{"compound": "monoclinic RhNi3Ge4", "space_group": "Pm, no. 6", "method": "r2SCAN+rVV10", "DOS near E_F (about ±0.4 eV) [states/eV per atom]": 0.302}
{"compound": "gamma titanium aluminide", "method": "r2SCAN+SOC", "DOS near E_F (about ±0.4 eV) [states/eV per atom]": 0.824}
{"compound": "Sn3Si4C3", "space_group": "P1", "system": "neutral C vacancy (site 3 of 3), 30-atom cell", "method": "HSE12s", "DOS near E_F (about ±0.4 eV) [states/eV per atom]": 0.215}
{"compound": "PtTe", "space_group": "R-3m", "system": "W substituting for Pt, 1 in 14", "method": "r2SCAN+rVV10", "DOS near E_F (about ±0.4 eV) [states/eV per atom]": 0.432}
{"compound": "orthorhombic PtAgF4", "space_group": "Fmmm, no. 69", "method": "HSE06", "remark": "doubtful: the cells may be in different spin or electronic states, so their differences needn't come from the stated change", "DOS near E_F (about ±0.4 eV) [states/eV per atom]": 0.335}
{"compound": "orthorhombic TiVO4", "space_group": "Pmma, no. 51", "method": "WC", "DOS near E_F (about ±0.4 eV) [states/eV per atom]": 0.411, "electron spin polarization in an energy window around E_F [%]": 80.39, "maximum local spin moment [μB]": 0.926}
{"compound": "monoclinic Cu8In3Sn", "space_group": "Cm, no. 8", "system": "v_In^{0} center (next to 12 Cu and 4 In), 36-atom cell", "method": "HSE12", "DOS near E_F (about ±0.4 eV) [states/eV per atom]": 0.226}
{"compound": "monoclinic Nb4Co3Ni3Al2", "space_group": "Pm, no. 6", "method": "optB88-vdW", "DOS near E_F (about ±0.4 eV) [states/eV per atom]": 1.208}